When a (001) film of ZnWO4 (about 8 Å thick ({101} on the underlying tetragonal axes)) is calculated with HSE06, the theoretical E_gap is 3.5 eV.

We ran r2SCAN on monoclinic TiZr2N2 (C2/m, No. 12) and found that its optical reflectivity at a wavelength of 589 nm is 51.78 %, its real part of the complex refractive index at 589 nm is 2.888, its k (589 nm) is 2.973, its real part of the complex refractive index at 193 nm is 2.127 and its k (193 nm) is 1.671.

When a 2D slab of monoclinic TlGeF2Br (P2_1/m, No. 11) (thickness of 3 layers) is calculated with LDA (remark: doubtful: the cell may not be fully relaxed), the EA is 3.6 eV.

We ran SCAN+rVV10 on trigonal Zn2CdSe2Te (P3m1, No. 156) (remark: doubtful: it includes the strain energy of another functional's geometry) and found that its heat of formation is -0.6 eV atom⁻¹.

When the (001) facet of orthorhombic Ni3V (Pmmn, No. 59) (film thickness 8.7 Å) is calculated with r2SCAN, the density of states within about 0.2 eV of the Fermi energy is 0.902 states/eV per atom.

When a neutral Te interstitial in HgZn3Te4 (Pmm2) (32-atom cell) is calculated with r2SCAN+SOC, the theoretical maximum bandgap in the neighbourhood of the Fermi energy is 0.826 eV and the theoretical E_LUMO − E_HOMO is 0.826 eV.

We ran HISS+SOC on TaNb3Mo (P-1) and found that its theoretical E_gap is 0.0 eV.

When a 2D slab of rhombohedral SiSb2Te4 (R-3m, No. 166) (thickness of 2 layers) is calculated with r2SCAN+rVV10, the energy of cleavage is 0.3 J/m^2.